Simulation summary

α-alumina (space group R-3c, #167), Zr–Si complex (ZrAl–SiAl), charge +1, spin 1/2, about C1 symmetry by PBEsol on HSE06 geometries (remark: this charge is never the stable one) => net spin magnetization summed over all Al sites 0.06 electrons, net spin magnetization summed over all O sites 0.29 electrons, net spin magnetization summed over all Si sites 0.01 electrons, net spin magnetization summed over all Zr sites 0.64 electrons
alpha-quartz GeO2 (space group P3121), Al on Ge's site next to Si on Ge's site, charge +1, spin 1, about C1 symmetry by PBEsol on HSE06 geometries => net spin magnetization summed over all Al sites -0.01 electrons, net spin magnetization summed over all Ge sites -0.02 electrons, net spin magnetization summed over all O sites 2.04 electrons, net spin magnetization summed over all Si sites -0.01 electrons
HZO (HfZrO4) (space group Pc, #7), F–Al complex (FO–AlHf), polar orthorhombic phase, Hf and Zr in alternate (001) planes, charge -1, spin 1/2, on the O site with 2 Hf and 1 Zr at a mean 2.11 Å, about C1 symmetry by DD-PBE0 on HSE06 geometries => net spin magnetization summed over all Al sites 0.00 electrons, net spin magnetization summed over all F sites 0.01 electrons, net spin magnetization summed over all Hf sites 0.12 electrons, net spin magnetization summed over all O sites 0.30 electrons, net spin magnetization summed over all Zr sites 0.57 electrons
beta-gallium oxide, Ca–Al complex (CaGa–AlGa), charge +1, spin 1, on the Ga site with 6 O at a mean 2.00 Å and the Ga site with 6 O at a mean 2.00 Å, about C1 symmetry by DD-PBE0 on HSE06 geometries => net spin magnetization summed over all Al sites -0.01 electrons, net spin magnetization summed over all Ca sites 0.00 electrons, net spin magnetization summed over all Ga sites -0.02 electrons, net spin magnetization summed over all O sites 2.04 electrons
HfSiO4 (space group I41/amd), Al on Si's site next to Y on Hf's site, charge -1, spin 1/2, about Cs symmetry by DD-PBE0 on HSE06 geometries => net spin magnetization summed over all Al sites 0.00 electrons, net spin magnetization summed over all Hf sites -0.01 electrons, net spin magnetization summed over all O sites 1.02 electrons, net spin magnetization summed over all Si sites 0.00 electrons, net spin magnetization summed over all Y sites 0.00 electrons
wurtzite aluminum nitride, H–Ge complex (H_i–Ge_Al), charge -1, spin 1/2, about Cs symmetry by PBEsol on HSE06 geometries (remark: this charge is never the stable one) => net spin magnetization summed over all Al sites 0.15 electrons, net spin magnetization summed over all Ge sites 0.26 electrons, net spin magnetization summed over all H sites 0.01 electrons, net spin magnetization summed over all N sites 0.57 electrons
HfO2 (space group Pca21), Al on Hf's site next to N on O's site, charge -1, spin 1/2, on the O site with 3 Hf at a mean 2.10 Å, about C1 symmetry by PBEsol on HSE06 geometries (remark: the electron may be partly the host's own) => net spin magnetization summed over all Al sites 0.00 electrons, net spin magnetization summed over all Hf sites 0.00 electrons, net spin magnetization summed over all N sites 0.80 electrons, net spin magnetization summed over all O sites 0.21 electrons